crystal  space group  theory  average volume per atom [Å³ per atom]
cubic BaFe$_{4}$Sb$_{12}$  Im$\bar{3}$  r2SCAN meta-GGA  23.3
triclinic LiAgCuMg$_{4}$In$_{2}$AlS$_{10}$  P1  r2SCAN meta-GGA  22.1